DFT results

Q: What does r²SCAN give for the 193Ir Mössbauer spectrum of Mg2Ir5GeB2 [P4/mbm]?
A: The mean IS (vs. metallic Ir) is -0.59 mm/s.